Compound	Case	Theory	Effective coordination number of Sc	Mean bond length of Sc [Å]	Effective coordination number of Hf	Mean bond length of Hf [Å]	Effective coordination number of O	Mean bond length of O [Å]
polar orthorhombic (Pca21) HfO2 with Sc on 6.25% of the cation sites and compensating vacancies on 1.56% of the O sites	epitaxially strained to the (111) plane of the polar phase at +3% biaxial strain, in its own lowest-energy orientation, single Hf30Sc2O63 SQS	r2SCAN+rVV10	5.9	2.138	6.5	2.137	3.3	2.139